Computed values

We ran ωB97X-D3(BJ) on gaseous InCl2I⁻ (doublet, anion of: dichloroiodoindium) and found that its In partial atomic charge (Hirshfeld) is 0.21 e, its Hirshfeld charge per Cl atom is -0.41 e, its I partial atomic charge (Hirshfeld) is -0.38 e, its Hirshfeld spin population ρ<sub>spin</sub>(In) is 0.64, its Hirshfeld spin population per Cl atom is 0.10 and its Hirshfeld spin population ρ<sub>spin</sub>(I) is 0.16.
We ran DD-RSH-CAM on a Ni interstitial in ferroelectric LiTaO<sub>3</sub> in R3c, #161 and found that its d<sub>NN</sub>(Ni–O) at q = +4 is 1.91 Å, its d<sub>NN</sub>(Ni–O) at q = +3 is 1.94 Å, its d<sub>NN</sub>(Ni–O) at q = +2 is 2.04 Å and its d<sub>NN</sub>(Ni–O) at q = 0 is 1.84 Å.
When B2 IrAl in Pm-3m is calculated with r2SCAN + Boltzmann transport (remark: this method missed its lab check), the electron mean free path at 295 K, ρλ/ρ<sub>ph</sub> is 76.3 nm and the current-weighted electron mean free path at 295 K is 128 nm.
We ran r2SCAN+rVV10 on a surface Si atom (bonded to 4 Ni and Si, and to O of the adsorbate; 0.1 Å below the adsorbate-free surface's top heavy atom; one of 2 alike) beside intact adsorbed acetylacetone (enol) on bare NiSi (010) substrate (Pnma axes, b < a, c) (coverage 0.89 per nm²) (remark: the thin slab distorts; the surface is metastable, as it has a lower form) and found that its smallest bonded Si–Ni distance is 2.26 Å, its longest Si–Ni bond is 2.37 Å, its d_Si-Si is 2.41 Å and its surface–adsorbate Si–O bond length is 1.83 Å.
We ran HSE06 (relaxed in HSE06) on oxygen vacancy in amorphous In–Ga–Zn–O (In:Ga:Zn = 1:2:1) (mean over sites) (remark: a learned potential made the glass; probably too shallow; leaves out levels buried in the valence band, so may be too shallow) and found that its E<sub>KS</sub> − E<sub>CBM</sub> for the filled defect level, q = 0 is -1.80 eV.
When HCN* dissociation to CH* + N* over Si-terminated HfSi(210) (lattice constants b < c < a) is calculated with optB88-vdW//rev-vdW-DF2 (remark: the same calculation in rev-vdW-DF2 missed its lab check), the forward barrier E<sub>a</sub>,fwd, referenced to the adsorbed reactant is 0.70 eV and the transition-state level on the energy profile, with the gas-phase reactant as zero is -0.98 eV.
When an ordered monolayer of the carboxylic acid C19H38O2 (R-COOH → RCOO* + ½ H2, R = octadecyl) on bare Mo(110) surface (4.09 molecules per nm², 2 per cell) is calculated with rev-vdW-DF2 (remark: a carboxylate has bent over, and binds through its carbon too), the number of tail bonds in the gauche conformation is 0 per cell, the ⟨N<sub>bonds</sub>⟩ (molecule–surface) is 6 per molecule, the bond length ⟨r(O_mol–Mo_surf)⟩ is 2.18 Å and the bond length ⟨r(C_mol–Mo_surf)⟩ is 2.44 Å.
When an asymmetric 59° GB with boundary planes (-9 3 4) and (7 -1 -16) in WSi<sub>2</sub> with the C11b structure is calculated with r²SCAN (remark: a lower structure may exist), the excess volume per unit area is 0.37 Å, the shortest Si–Si interatomic distance is 2.31 Å, the shortest Si–W interatomic distance is 2.35 Å and the shortest W–W interatomic distance is 2.86 Å.
When amorphous Al<sub>3</sub>Ir (a-Al<sub>3</sub>Ir) (melt-quenched) is calculated with PBEsol (remark: a learned potential made the glass), the mass density ρ is 7.15 g cm⁻³ and the volume change from the P63/mmc crystal with as many atoms (uncertain by 0.5 points or more) is 4.1 %.
When gaseous NC4H8 (name: the neutral radical of the pyrrolidino ligand) is calculated with ωB97M-V//ωB97X-D3(BJ), the cation relaxation energy (E<sub>rearranged</sub> − E<sub>neutral</sub> geometry) is -3.79 eV and the anion relaxation energy (E<sub>relaxed</sub> − E<sub>neutral</sub> geometry) is -0.36 eV.
We ran optB88-vdW on rev-vdW-DF2 geometries on an ordered monolayer of the silanetriol C6H8O3Si (O-H* + R-Si(OH)3 → O-Si(OH)2R* + H2O, R = phenyl) on α-quartz SiO<sub>2</sub>(0001) surface with a geminal silanol density of 9.7 nm⁻² (4.87 molecules per nm², 2 per cell) (remark: this kind of calculation missed its lab check; such changes were mostly too negative; the silanes aren't cross-linked; includes a rearrangement of the surface) and found that its coating-induced work function change Δφ from the vacuum level shift under flat-band conditions is -1.85 eV.
When a defect pair of B substituting for Si and a N monovacancy in sinoite (Si<sub>2</sub>N<sub>2</sub>O) (charge -1, spin 1/2, about C1 symmetry) is calculated with PBEsol on HSE06 geometries (remark: this charge is never the stable one), the total boron spin population is 0.27 electrons, the total nitrogen spin population is 0.17 electrons, the total oxygen spin population is 0.09 electrons and the total silicon spin population is 0.46 electrons.